Simulation summary

## Ba2SrSbN (P4/mmm)
r²SCAN+rVV10 results
permittivity at 633 nm (ε1): 9.6
permittivity at 633 nm (ε2): 5.0

## BaYMnTe4 (P21/m)
r²SCAN+rVV10 shifted to the HSE06 gap results
refractive index at long wavelengths: 4.77
electronic permittivity: 22.8
refractive index at 589 nm: 2.99
birefringence at long wavelengths: 4.289
birefringence at 589 nm: 1.793
onset of direct absorption at 1 per μm: 0.59 eV

## MgAu2Ga2 (P63/mmc)
r²SCAN results
states at Fermi level with spin-orbit coupling: 0.38 per eV per atom

## Ba2OS (R-3m)
r²SCAN+SOC results
valence spin splitting: 0.00 meV
valence spin splitting coefficient α: 0.00 eV Å
conduction spin splitting: 0.00 meV
conduction spin splitting coefficient α: 0.00 eV Å